DFT results

Formula & Case & Theory & Remark & Lowest Hirshfeld fragment spin population of a hydroxo (OH) ligand & Highest Hirshfeld fragment spin population among the hydroxido ligands \\
\hline
gaseous SnH(OH)3⁺ & doublet, cation of: hydridotrihydroxotin & ωB97X-D3(BJ) & - & 0.00 & 0.50 \\
gaseous ZrCl(OH)3⁺ & doublet, cation of: chlorotrihydroxozirconium & ωB97X-D3(BJ) & a structure keeps a stray imaginary mode & 0.00 & 0.41 \\